DFT results

SiGe in Pm, -1% biaxial strain in the (001) plane by DFT-PBE -> total energy per atom referenced to zero strain 2.668 meV atom⁻¹, avg. in-plane stress (+ = tension) -1.952 GPa
cubic Ba2BiTaO6 in Fm-3m, +2% uniaxial strain along [001], other dimensions held by PET-OMat-S (machine-learned potential) -> total energy per atom referenced to zero strain 4.681 meV atom⁻¹, uniaxial stress σ (positive in tension) 4.391 GPa
Ni2Zn2BiAs in P4mm by DFT-PBEsol -> mean atomic volume 15.3 A^3/atom
CdZnCl4, two-dimensional structure, +3.6% biaxial strain in its plane by DFT-PBEsol -> conduction band minimum below the vacuum level 4.29 eV
RuCo4Si10 in C2/m by DFT-PBEsol -> N(E) within ~0.4 eV of EF 0.345 states/eV per atom
InSn in P63/mmc by revPBE (remark: doubtful: it includes the strain energy of another functional's geometry) -> ΔHf 0.16 eV atom⁻¹
Sc2In3AlN6 in Pmm2, at 4 GPa by PET-MAD-S 1.6 (machine-learned potential) -> mean atomic volume 11.3 A^3/atom
In2GaAlP4 in P-4m2, +1% biaxial strain in the (001) plane by DFT (r2SCAN) -> mean atomic volume 23.1 A^3/atom